First-principles data

Formula	Symmetry	Functional	Formation energy [eV/atom]
SbSe2Br7	P2_1/m	r2SCAN+D4	-0.25
Lu2Ni2Pb	Cmmm	DFT-r2SCAN	-0.52